Computed values

formula; symmetry; case; functional; remark; result
α-cristobalite SiO2(101) with 4.9 ≡Si–OH per nm² and 4.9 added HF per nm²; -; recoil ejection of F from the surface, kick along the outward normal to the F atom, which has no covalent bonds to the surface and lies 1.97 Å below the highest atom, 1.63 nm² cell at 0 K; r2SCAN molecular dynamics; "not checked against measurements; it's an ion on the surface but leaves neutral, so this includes moving an electron; may be off, as the trajectory didn't conserve energy well; it passes close to another atom; from the kinematics of one elastic head-on hit from behind, so not a sputtering threshold"; "minimum He ion energy to give the threshold recoil 6.11 eV; minimum Ne ion energy to give the threshold recoil 3.52 eV; minimum Ar ion energy to give the threshold recoil 4.02 eV; minimum Kr ion energy to give the threshold recoil 5.83 eV; minimum Xe ion energy to give the threshold recoil 7.96 eV; minimum electron energy to give the threshold recoil 29.6 keV"
gallium zinc oxide (amorphous, 1 Ga per 5 Zn); -; "O atom (bonded to 1 Ga and 2 Zn; 3.68 Å from the defect) at an O vacancy (charge +2; the missing O was bonded to 1 Ga and 3 Zn; nearest metals Zn at 2.0 Å, Zn at 2.4 Å, Zn at 2.6 Å, Ga at 2.6 Å and Zn at 3.0 Å)"; r2SCAN meta-GGA; "not checked against measurements; a learned potential made the glass; without the cell's charged background, about 0.2 eV higher per unit of positive charge; with the core hole its sign may differ"; "initial-state O 1s binding-energy shift (relative to its element's mean in the defect-free film) -0.05 eV; initial-state O 1s binding-energy shift (relative to the same atom without the defect) 0.09 eV"
TiC/o-ZrO2/TiC stack in short circuit ((001)-oriented Pca2_1 film, C-terminated (111) electrodes); -; 8 cation planes thick, rock-salt TiC strained to fit the film, single domain, polarization counted from cubic fluorite, polarity named as it started, at the interface that the polarization points toward; r2SCAN+rVV10; "not checked against measurements; the film didn't stay uniform, so its phase and any polarization are only the starting ones; an electrode reconstructed; an interface reacted; the film reconstructed here"; "areal density of contacts from the film's O to the electrode's Ti 11.3 per nm²; shortest length of contacts from the film's O to the electrode's Ti 2.00 Å; mean length of contacts from the film's O to the electrode's Ti 2.11 Å; areal density of contacts from the film's Zr to the electrode's C 26.3 per nm²; shortest length of contacts from the film's Zr to the electrode's C 2.24 Å; mean length of contacts from the film's Zr to the electrode's C 2.54 Å"
one Y atom on free-standing monolayer 1H-WS2 with O in place of one S of the upper face; -; at the transition state for passing through; r2SCAN+rVV10; -; "shortest Y-S distance 2.62 Å; deformation energy of the sheet 9.99 eV"
initially bare GaAs(110) surface at HCl coverage of 0.7 nm⁻²; -; simulation cell with a 1.35 nm² cross-section parallel to the surface; r2SCAN+rVV10; from a provisional projection; "mean ICOHP of the intact back bonds to As before the modification (surface Ga bonded to 1 Cl of the added atoms) -5.45 eV; mean ICOHP of the intact back bonds to As after the modification (surface Ga bonded to 1 Cl of the added atoms) -4.81 eV"
RhO* → Rh* + O* on Rh(100); -; -; r2SCAN+rVV10//rev-vdW-DF2; the same calculation in rev-vdW-DF2 missed its lab check; activation barrier from the adsorbed reactant 0.26 eV
gallium zinc oxide (amorphous, 1 Ga per 2 Zn); -; Zn atom (bonded to 3 O at 1.88 to 1.95 Å), quenched sample no. 4, free of defects; r2SCAN with semicore states; "such values missed their lab check; a learned potential made the glass"; quadrupole coupling C_Q of ⁶⁷Zn 54.1 MHz
bare tetragonal SrTiO3(001), SrO-ended; -; ordered monolayer of the sulfonic acid C8H18O3S (R-SO3H → RSO3* + H*, R = octyl, H* on a surface anion), surface density 4.95 molecules per nm², 3 in each cell; r2SCAN+rVV10 on rev-vdW-DF2 geometries; "this kind of calculation missed its lab check; such changes were mostly too negative"; change in work function on coating (the step in the vacuum level, with no band bending) 2.16 eV
ordered Hf0.5Zr0.5O2; Pc, #7; tantalum dopant on a hafnium site neighboring a magnesium dopant on a hafnium site, polar orthorhombic phase, Hf and Zr in alternate (001) planes, charge -2, spin 1/2, about C1 symmetry, nucleus: Hf with 7 O at 2.04 to 2.27 Å, 3.8 Å from the atom with the most spin; HSE06 hybrid DFT; "hardly checked against measurements for such a metal; the isotropic part lacks core polarization"; "isotropic ¹⁷⁷Hf hyperfine coupling a 2.10 MHz; axial ¹⁷⁷Hf hyperfine coupling b (A∥ = a + 2b) 0.34 MHz"
tetragonal (P42/nmc) ZrO2 with S on 1.56% of the anion sites; -; stress-free, Zr32O63S cell; HSE06 hybrid DFT; "not checked against measurements; the tetragonal cell is distorted, and is tetragonal only on average"; mean optical permittivity 4.72
clean monoclinic HfO2(-111) surface; -; "F atom (bonded to N; one of 3 alike) of intact adsorbed NF3, adsorbate coverage of 0.76 per nm²"; HSE06 ΔSCF on r2SCAN+rVV10 geometries; "its lab check passed, but had no case like this; at best metastable, as a reacted form is lower; less sure, as electrons probably drifted into a level that the hole pulls down"; core-level F 1s binding energy (from the vacuum level of the adsorbate-free surface, calibrated to one measured line) 694.07 eV
TaC; Fm-3m, #225; vacancy-mediated migration of rhodium, substitutional on the C site, paired with V_C; PBEsol on r2SCAN geometries; "not checked against measurements; activation energies built on it missed their lab check"; "migration barrier (in all three dimensions) 3.03 eV; top of the highest hop in which the guest moves (above the lowest guest-vacancy pair) 2.19 eV"